[SOGGA] monoclinic As₃Be₂PSi₂ (C2, #5) (remark: doubtful: it includes the strain energy of another functional's geometry): mixing energy relative to BeSiP₂ and BeSiAs₂ in the I-42d structure = 3.527 meV atom⁻¹
[HSE] CsCl-type FH₄N, +4.5% shear strain between [110] and [001]: calculated direct gap E_g,dir = 8.555 eV, E(ε) − E(0) = 0.487 meV atom⁻¹, σ_shear = 0.598 GPa
[r²SCAN-L] monoclinic CNNbZr₂ (C2, #5) (remark: doubtful: it includes the strain energy of another functional's geometry): enthalpy of formation = -1.07 eV per atom
[HSE] cubic AlCa₃N (Pm-3m, #221): lowest Γ-point phonon frequency excluding acoustic modes (imaginary reported as negative) = 158.1 1/cm
[GGA-PBEsol] tetragonal Cs₂NaNbSe₄ (I-42m, #121): elastic modulus C13 = 3.86 GPa, elastic modulus C33 = 39.84 GPa, elastic modulus C44 = 1.42 GPa, Poisson's ratio from the Hill-averaged bulk and shear moduli = 0.362
[GGA-PBEsol] cubic BaF₂, -3% biaxial strain in the (001) plane: E(ε) − E(0) = 11.98 meV atom⁻¹, mean in-plane stress σ_∥ (positive = tensile) = -3.079 GPa
[r²SCAN] monoclinic CN₂Ta₂V (Pm, #6): atomic volume = 10.9 Å³ per atom
[HISS] orthorhombic TeZr₅ (Cmmm, #65), at 8 GPa: DOS within ~0.2 eV of E_F = 0.904 states/eV per atom